{"formula": "cubic BAs", "sg": "F-43m", "case": "P on As's site, neutral", "xc": "r²SCAN", "distance from P to B (the 4 nearest B) [Å]": 1.99, "stretching force constant between P and B (the 4 nearest B) [eV/Å²]": 8.0}